First-principles data

tetragonal PtAgCuAl<sub>9</sub> [P4mm, no. 99], Al-site Ga (Ga<sub>Al</sub>) (site 9 of 9), 1 in 36
functional: r2SCAN meta-GGA
near-Fermi-level density of states (DOS, window half-width ≈ 0.4 eV): 0.283 states/eV per atom

Cu2Al3 [P-3m1]
functional: PBEsol+D3(BJ)
near-Fermi-level density of states (DOS, window half-width ≈ 0.4 eV): 0.269 states/eV per atom

NbWCr2 [P4/mmm], Mo substituting for W, 1 in 8
functional: HSE06 hybrid DFT
near-Fermi-level density of states (DOS, window half-width ≈ 0.4 eV): 0.530 states/eV per atom

triclinic CrSi<sub>4</sub>P<sub>4</sub> [P1, no. 1], neutral Si self-interstitial (Si<sub>i</sub>), 36-atom cell
functional: DFT (PBEsol)
near-Fermi-level density of states (DOS, window half-width ≈ 0.4 eV): 0.258 states/eV per atom
spin polarization P close to the Fermi level: -48.50 %
M<sub>tot</sub> per cell: 4 μ_B
largest local spin magnetic moment μ<sub>spin</sub>: 1.666 μ_B

rhombohedral Mg<sub>2</sub>Pd<sub>3</sub>Sn<sub>2</sub> [R3m, no. 160], Pd-site Ag (Ag<sub>Pd</sub>) (site 2 of 3), 1 in 12
functional: HSE12s
near-Fermi-level density of states (DOS, window half-width ≈ 0.4 eV): 0.322 states/eV per atom

Ir3Si [I4/mcm], Ta substituting for Ir (13-fold site), 1 in 24
functional: DFT (PBEsol)
near-Fermi-level density of states (DOS, window half-width ≈ 0.4 eV): 0.540 states/eV per atom

CrPd6Zn [Pmmm], Pt substituting for Pd (next to 2 Cr, 8 Pd and 2 Zn), 1 in 24
functional: BEEF-vdW
near-Fermi-level density of states (DOS, window half-width ≈ 0.4 eV): 0.947 states/eV per atom
M<sub>tot</sub> per cell: 0.001 μ_B
largest local spin magnetic moment μ<sub>spin</sub>: 2.936 μ_B

Mo4N3 [Imm2], O substituting for N (site 2 of 2), 11.1% O
functional: DFT (PBEsol)
near-Fermi-level density of states (DOS, window half-width ≈ 0.4 eV): 0.444 states/eV per atom

orthorhombic Ca<sub>2</sub>LaCu<sub>4</sub>Si<sub>4</sub> [Immm, no. 71]
functional: OFR2
near-Fermi-level density of states (DOS, window half-width ≈ 0.4 eV): 0.442 states/eV per atom

cubic ZrRu<sub>2</sub>Sn [Fm-3m, no. 225], Sn-site In (In<sub>Sn</sub>), 1 in 8
functional: r2SCAN meta-GGA
near-Fermi-level density of states (DOS, window half-width ≈ 0.4 eV): 0.241 states/eV per atom

monoclinic GeSi<sub>4</sub>C<sub>4</sub>Sn [Cm, no. 8]
functional: r²SCAN+D3(BJ)
near-Fermi-level density of states (DOS, window half-width ≈ 0.4 eV): 0.094 states/eV per atom

trigonal HfSnS<sub>2</sub>Te<sub>2</sub> [P-3m1, no. 164], neutral vacancy on the Te sublattice (V<sub>Te</sub>), 24-atom cell
functional: vdW-DF2
near-Fermi-level density of states (DOS, window half-width ≈ 0.4 eV): 0.448 states/eV per atom